Calculated properties

formula	symmetry	system	functional	remark	result
4H-SiC	P63mc	As on Si's site next to P on C's site, on the hexagonal site of C and the quasi-cubic site of Si, net spin 1 μB at charge +1 and 0 μB at charge 0	DD-r2SCAN	one charge is never the lowest (negative U); the same atoms are lower as another defect	transition level above valence band (+1/0) 2.64 eV; transition level below conduction band (+1/0) 0.86 eV
c-Si	-	S<sub>Si</sub>-As<sub>Si</sub> associate, in its lowest form at each charge	DD-r2SCAN	-	transition level above valence band (+1/0) 0.96 eV; pressure coefficient of the transition level's height above the valence band (+1/0) -8 meV/GPa; pressure coefficient of the transition level's depth below the conduction band (+1/0) -9 meV/GPa